DFT results

According to r²SCAN, the (110) surface of TaPt2 (space group I4/mmm) (7.2 Å film) has a calculated band-gap energy of 0.00 eV. According to HSE06, the (11-20) surface of Ba4SSe3 (space group R-3m) (11.5 Å film) has a calculated band-gap energy of 2.41 eV.